| Compound | System | Theory | Remark | q(E_F = E_VBM), Al0.25Ga0.75N [e] | Stable charge q at the Al0.25Ga0.75N conduction-band edge Fermi level position [e] |
|---|---|---|---|---|---|
| dangling bond on an N atom bonded to two Si, near Si3N4/polar-Al0.25Ga0.75N interfaces | Si3N4/Al0.25Ga0.75N interface #2 (N-polar, (000-1)), 2.6 Å on the amorphous Si3N4 side | HISS | one site in one model; shallow levels aren't counted | 1 | -1 |
| interstitial O near the interface of SiO2 on the polar faces of Al0.25Ga0.75N | 0.3 Å into the amorphous SiO2 from interface 2, the N face, (000-1), of Al0.25Ga0.75N against SiO2, bonded to 1 Ga + 1 O + 1 Si at charge +2, bonded to 1 Ga + 1 Si at charge -2 | TASK | one site in one model; shallow levels aren't counted; the defect moves or rebonds away from this site; its depth differs with its charge | 0.00 | -2 |
| interface-adjacent H interstitial in the Al2O3/Al0.25Ga0.75N(0001) heterostructure | 0.9 Å into Al0.25Ga0.75N from interface 2, N face (000-1) of Al0.25Ga0.75N against Al2O3, bonded to 1 N at charge +1 and to 2 Al at charge -1 | DFT (r2SCAN) | one site in one model; shallow levels aren't counted; its depth differs with its charge | 1 | -1 |